Calculated properties

Bi substituting for Pb (site 1 of 2) in KTlPb2Br6 (R3) (1 in 6) was studied in revTPSS, where its calculated widest gap near the Fermi level equals 1.975 eV and its calculated gap between filled and empty levels equals 0.000 eV.

Within r2SCAN+SOC, Cl substituting for B in Mg2Rh5GaB2 (P4/mbm) (1 in 8) (remark: doubtful: it includes the strain energy of another functional's geometry) is found to have a substitution energy of 4.2 eV.

Within HSE06, the AgYSrSTe2 (010) surface (Cmcm) (7.1 Å thick film) is found to have an electron affinity of 2.5 eV.

Co3Ta (I4/mmm) was studied in SevenNet-0 (machine-learned potential), where its energy of formation equals -0.2 eV/atom.

the FeNbGe (100) surface (Pnma) (12.5 Å thick film) was studied in r²SCAN, where its density of states within about 0.2 eV of the Fermi level equals 0.796 states/eV per atom.

the AuNaSe2 (010) surface (P2_1/c) (4.2 Å thick film) was studied in vdW-DF-cx, where its electron affinity equals 3.5 eV.

Mn substituting for Ru in RuH (Fm-3m) (1 in 16) was studied in PBEsol+DMFT, where its largest lasting moment of a d shell in the paramagnet equals 2.671 μB and its largest instantaneous moment of a d shell equals 3.128 μB.

Within PBEsol, Ru3MnTa2 (P4/mmm) is found to have a net moment of 0.7 μB/atom.

AlTi2N MAX phase was studied in r²SCAN, where its density of states within about 0.4 eV of the Fermi level equals 0.429 states/eV per atom.

Within PBEsol, the V2CS (11-20) surface (R-3m) (6.1 Å thick film) is found to have a work function of 4.3 eV.

Sn4CaO9 (C2) was studied in PBEsol+D3(BJ) (remark: doubtful: it includes the strain energy of another functional's geometry), where its energy of formation equals -1.8 eV/atom.

CaYRhPd (F-43m) was studied in r²SCAN, where its lattice constant a equals 6.890 Å.

Measurements on PuP (Fm-3m) find an ordered moment of 0.77 μB (NaCl type, for Pu, neutron diffraction). Within MGGAC, PuP (Fm-3m) is found to have a density of states within about 0.4 eV of the Fermi level of 1.439 states/eV per atom, a spin polarisation near the Fermi level of 90.83 % and a largest spin moment on one atom of 4.861 μB.

The (001) surface of CaZnO2 (Pnma) (10.7 Å film) was studied in LDA, where its ionization energy equals 6.3 eV.

Within PET-OMAD-S (machine-learned potential), Zn substituting for As (next to 6 Zr) in HfZr3Sb2As2 (P3m1) (1 in 8) is found to have a substitution energy of 2.3 eV.

Within HSE06, the CuAg4 (100) surface (I4/m) (9.5 Å thick film) is found to have a calculated band gap of 0.0 eV.